Compound & Space group & System & Theory & Remark & Result \\
\hline
hexagonal HfScN$_2$ & P6$_3$/mmc & - & HSE06 hybrid DFT & - & density of states within about 0.2 eV of the Fermi level 0.221 states/eV per atom \\
orthorhombic Sn$_5$Si$_2$C & Cmm2 & - & DFT-LDA & - & density of states within about 0.2 eV of the Fermi level 0.369 states/eV per atom \\
rock-salt InAs & Fm-3m & on the lattice of InP & HSE06 hybrid DFT & - & density of states within about 0.2 eV of the Fermi level 0.424 states/eV per atom; mean Fermi velocity 9.298 10⁵ m/s \\
YTiRu2 & P4/mmm & - & HSE12s & - & density of states within about 0.2 eV of the Fermi level 0.361 states/eV per atom; mean Fermi velocity 7.129 10⁵ m/s \\
LaInAlSn & Pmmm & - & r2SCAN+SOC & doubtful & density of states within about 0.2 eV of the Fermi level 0.572 states/eV per atom; mean Fermi velocity 5.858 10⁵ m/s \\
orthorhombic AlW & Pmma & - & DFT-LDA & - & density of states within about 0.2 eV of the Fermi level 0.474 states/eV per atom; mean Fermi velocity 5.799 10⁵ m/s \\
Rh3Ag & Cmmm & on the lattice of Pd3Ag & r2SCAN+D3(BJ) & - & density of states within about 0.2 eV of the Fermi level 1.718 states/eV per atom; mean Fermi velocity 3.065 10⁵ m/s \\
tetragonal CdPtMg$_2$Sr & I4mm & - & r2SCAN+SOC & - & density of states within about 0.2 eV of the Fermi level 0.469 states/eV per atom \\
hexagonal CuNbSe$_2$ & P6$_3$mc & - & v2-sregTM & - & density of states within about 0.2 eV of the Fermi level 0.063 states/eV per atom \\
MnSi2 & P6422 & - & r2SCAN meta-GGA & - & density of states within about 0.2 eV of the Fermi level 0.273 states/eV per atom; spin polarisation near the Fermi level 99.92 %; largest spin moment on one atom 1.195 μB \\
trigonal Ni$_2$Pt$_3$Ru & P3m1 & - & optB88-vdW & - & density of states within about 0.2 eV of the Fermi level 1.727 states/eV per atom; spin polarisation near the Fermi level -38.84 %; largest spin moment on one atom 0.723 μB \\
trigonal Zn$_2$PbSeTe$_2$ & P3m1 & - & optB86b-vdW & - & density of states within about 0.2 eV of the Fermi level 0.185 states/eV per atom \\
tetragonal GaPd$_2$Mg & P4/mmm & - & r2SCAN meta-GGA & - & density of states within about 0.2 eV of the Fermi level 0.373 states/eV per atom; Drude plasma energy (mean over directions) 7.619 eV; Drude plasma energy (in the basal plane) 7.698 eV; Drude plasma energy (along c) 7.458 eV; resistivity times mean free path, ρλ (mean over directions) 8.343 10⁻¹⁶ Ω m²; resistivity times mean free path, ρλ (in the basal plane) 7.952 10⁻¹⁶ Ω m² \\
BaLuCu2Ge2 & P-3m1 & - & DFT-LDA & - & density of states within about 0.2 eV of the Fermi level 0.411 states/eV per atom \\
ZnTaN2 & P4/mmm & - & TPSS & - & density of states within about 0.2 eV of the Fermi level 0.202 states/eV per atom; mean Fermi velocity 8.302 10⁵ m/s \\
cubic PdY$_3$Ba & Pm$\bar{3}$m & - & r2SCAN meta-GGA & doubtful & density of states within about 0.2 eV of the Fermi level 1.293 states/eV per atom \\
trigonal ScCa$_2$S$_3$ & P$\bar{3}$m1 & keeping the Ca$_2$YS$_3$ lattice & HSE06 hybrid DFT & - & density of states within about 0.2 eV of the Fermi level 0.269 states/eV per atom \\
tetragonal Zr$_2$SiSb$_3$ & P$\bar{4}$m2 & - & HISS+SOC & - & density of states within about 0.2 eV of the Fermi level 0.211 states/eV per atom \\
Ta2Ag & P4/nmm & - & DFT (PBEsol) & - & density of states within about 0.2 eV of the Fermi level 0.638 states/eV per atom; shear modulus (Hill average) 65.62 GPa; Young's modulus (Hill average) 176.3 GPa; elastic constant C11 252.1 GPa; elastic constant C12 162.9 GPa; elastic constant C13 151.1 GPa \\
cubic GaMn & P2$_1$3 & under an applied pressure of 10 GPa & SOGGA & - & density of states within about 0.2 eV of the Fermi level 0.807 states/eV per atom; spin polarisation near the Fermi level -15.31 %; largest spin moment on one atom 1.738 μB \\
rhombohedral MnTlF$_6$ & R$\bar{3}$ & keeping the TlCoF$_6$ lattice & r2SCAN+rVV10 & doubtful: the run may have ended in a false, metastable or unconverged electronic or spin state & density of states within about 0.2 eV of the Fermi level 0.086 states/eV per atom; spin polarisation near the Fermi level -26.27 %; largest spin moment on one atom 2.465 μB \\
orthorhombic Al$_3$Au$_2$IrTi$_2$Hf & Amm2 & - & HSE06 hybrid DFT & - & density of states within about 0.2 eV of the Fermi level 0.437 states/eV per atom \\
YLaSi2 & Amm2 & on the lattice of CaLaSi2 & DFT (PBEsol) & - & density of states within about 0.2 eV of the Fermi level 0.729 states/eV per atom; mean Fermi velocity 3.035 10⁵ m/s; Drude plasma energy (mean over directions) 3.120 eV; resistivity times mean free path, ρλ (mean over directions) 19.27 10⁻¹⁶ Ω m² \\
Zr2AuAs4 & P-4m2 & on the lattice of Zr2CuAs4 & DFT (PBEsol) & - & density of states within about 0.2 eV of the Fermi level 0.289 states/eV per atom \\